DFT results

scission of surface-bound CCHCHC(O)CHC into surface-bound CHCHC and CCHCO on Rh(111) by optB88-vdW//rev-vdW-DF2 (remark: not checked against measurements) => ΔE_rxn (species adsorbed separately) 0.14 eV
GeH2(SiH3)–OH + H3O⁺(aq) (Ge–O acid hydrolysis, SiGe cluster model), 3 added explicit waters, c(etchant) = 1 mol/L, along the associative path by ωB97M-V/SMD//B3LYP-D4 (remark: this method missed its lab check) => electronic energy of the reactant complex relative to the isolated reactants -42.1 kJ mol⁻¹, electronic energy change from the isolated reactants to the first TS (germanium–oxygen bond formation and hydrogen transfer) -26.0 kJ mol⁻¹, electronic energy of the intermediate (IM, adduct) relative to the separated-reactant asymptote -43.2 kJ mol⁻¹, electronic energy of the exit-channel complex relative to the separated-reactant asymptote -41.5 kJ mol⁻¹
formation of the OsO2⁺/Cl⁻ ion pair in electron collisions with free OsO2Cl molecules by r2SCAN-D4//ωB97X-D3(BJ) (remark: not checked against measurements) => thermochemical onset at 0 K 10.52 eV
Ge (space group Fd-3m, no. 227), In_Ge at the (111) extrinsic stacking fault, defect charge 0, associated carrier present (high-doping regime), vs. its site in the bulk by r2SCAN (VASP) (remark: not checked against measurements) => E_seg (cubic stacking, 1.2 Å from the fault midplane) -0.032 eV, E_seg (hexagonal stacking, 2.0 Å from the fault midplane) -0.057 eV, E_seg (hexagonal stacking, 4.5 Å from the fault midplane) -0.049 eV, E_seg (cubic stacking, 5.3 Å from the fault midplane) -0.027 eV, E_seg (cubic stacking, 8.6 Å from the fault midplane) -0.003 eV
EtSH adsorbed on fluorinated monoclinic ZrO2(-111), with 18.0 F per nm², intact molecule, surface coverage 0.75 nm^-2 by rev-vdW-DF2//r2SCAN+rVV10 (remark: not checked against measurements; the surface is metastable, as it has a lower form; a bond of the surface opens) => E_slab+ads − E_slab − E_ads,free -0.79 eV
Si-I, point defect Ta_Si, net spin moment: 1 μB for charge 0, 2 μB for charge -1 by DD-r2SCAN => mass-weighted lattice relaxation ΔQ between the 0 and -1 charge states 0.63 amu^½ Å, largest shift in atomic position between the relaxed 0 and -1 charge states 0.02 Å
β-Si3N4(0001) with 6.0 NH2 and 6.0 NH per nm², band of the antisymmetric N-H stretch of NH2 bonded to Si (2 modes per cell) at the reacting site after the step N-H* + Hf(NMe2)4 → N-Hf(NMe2)3* + HNMe2, 1.5 nm² cell by rev-vdW-DF2 (remark: not checked against measurements; the product may have lower forms) => IR intensity per cell with the field normal to the surface 1.0 km/mol
PtF6(a) + SiH3(a) → PtF5(a) + SiH3F(a) step at the silicon-terminated (011) plane of PtSi (indexed with b < a < c) by rev-vdW-DF2 (remark: this method puts whole depositions too far uphill) => ΔE_rxn (species adsorbed separately) -1.15 eV
otherwise clean Si(001)-2×1, with its top layer of Ge, reaction SiH2* → Si* + H2(g) (elimination from an adsorbed fragment; the group's H leaves with one of its own H atoms) bridging neighbouring atoms of two dimers in one row (Ge and Ge), 2.36 nm² cell by transition-state theory on HSE06-D3(BJ)//r2SCAN+rVV10 (remark: not checked against measurements; the reference surface relaxed to a lower form) => common logarithm of the reaction rate constant over the barrier (s⁻¹) at T = 400 °C -0.6, common logarithm of the reaction rate constant over the barrier (s⁻¹) at T = 600 °C 2.7, common logarithm of the reaction rate constant over the barrier (s⁻¹) at T = 800 °C 4.8, common logarithm of the reaction rate constant over the barrier (s⁻¹) at T = 1000 °C 6.2
β-Ga2O3 (C2/m) with 4.17% Sn occupancy of the Ga sublattice (N_Sn = 1.6×10²¹ cm⁻³), neutral dopant in a periodic supercell, site coordinated by 6 O, undoped r2SCAN lattice parameters, Cs site symmetry, without SOC by r²SCAN (remark: not checked against measurements) => ratio of free-electron concentration to dopant concentration 1
post-reaction complex for the gas-phase ligand metathesis SiH2Cl2 + Al(CH3)3 → SiHCl2CH3 + AlH(CH3)2, calculated as a singlet by PW6B95-D3(BJ)//ωB97X-D3(BJ) (remark: not checked against measurements) => enthalpy relative to the separated reactants at 298 K -49.7 kJ mol⁻¹
zinc blende GaN with Ca on 8.33% of the cation sites and Zr on 8.33% of the cation sites, stress-free, one quasi-random Ga40Ca4Zr4N48 cell by r²SCAN (remark: not checked against measurements) => relative energy (wurtzite phase = 0) 31.8 meV per formula unit
Al3Ir (space group P63/mmc, no. 194), monocrystalline with (10-11) top facet, current flow along [-12-10], zero surface specularity by r2SCAN + a Boltzmann size-effect model (remark: not checked against measurements; its bulk resistivity comes from a calculation that missed its lab check; the lattice has imaginary phonons at 295 K in one or more functionals) => ρ(295 K) of a square wire, w = h = 5 nm 114 uOhm cm, ρ(295 K) of a square wire, w = h = 10 nm 70.5 uOhm cm, ρ(295 K) of a square wire, w = h = 20 nm 47.3 uOhm cm
amorphous In-Ga-Zn-O (In:Ga:Zn = 3:1:2), Zn atom (bonded to 4 O; 2.70 Å from the defect) at interstitial H (charge -1; as a hydroxyl; nearest metals In at 2.4 Å, In at 2.5 Å, Ga at 2.6 Å, Zn at 2.7 Å and Zn at 2.8 Å) by r²SCAN (remark: not checked against measurements; a learned potential made the glass; metals trap two of the electrons, and in HSE06 such forms are almost never as stable as charge +1; without the cell's charged background, about 0.2 eV higher per unit of positive charge; with the core hole its sign may differ) => initial-state ΔBE(Zn 1s) vs. the Zn mean in the defect-free film -0.04 eV, initial-state chemical shift of the Zn 1s XPS binding energy from the same atom's defect-free value 0.65 eV
Cu (space group Fm-3m), dissolved Ru by r²SCAN (remark: this method missed its lab check on differences between solutes) => equilibrium vacancy-mechanism diffusion activation energy Q, measured from its lowest-energy site 2.37 eV
amorphous In2O3 (a-In2O3), O atom (bonded to 4 In; 2.74 Å from the defect) at an O vacancy (charge +2; the missing O was bonded to 4 In; nearest metals In at 2.3 Å, In at 2.5 Å, In at 2.5 Å, In at 2.6 Å and In at 3.1 Å) by r²SCAN (remark: such values missed their lab check; a learned potential made the glass) => ¹⁷O C_Q -2.34 MHz, η (EFG) 0.85